* amorphous InGaZnO4 generated with a cooling rate of 3 K/ps, In atom (bonded to 5 O; to 6 O without the defect; 2.47 Å from the defect) at an O vacancy (charge +2; the missing O was bonded to 1 In and 2 Ga; nearest metals Ga at 2.2 Å, In at 2.5 Å, Ga at 2.7 Å, Ga at 3.2 Å and In at 3.7 Å): LAK on r²SCAN geometries (remark: such values missed their lab check, which had only other elements; a learned potential made the glass; includes a lasting rearrangement of the glass) nuclear quadrupole interaction constant C_Q(¹¹⁵In) 186 MHz